DFT results

[DFT-HSE06] InLa₂N (Cmcm): crystallographic density Dx = 6.94 g/cc, energy above the convex hull of competing phases = 49 meV/atom
[G₀W₀@r²SCAN] θ-Ni2Si (P63/mmc): τe at 2 eV (G₀W₀) = 8.5 fs, G0W0 electron inelastic mean free path at 2 eV = 5.7 nm, G0W0 electron inelastic mean free path at 5 eV = 2.2 nm, τh at 2 eV (G₀W₀) = 3.7 fs, inelastic scattering length of holes at 2 eV in the G0W0 approximation = 0.5 nm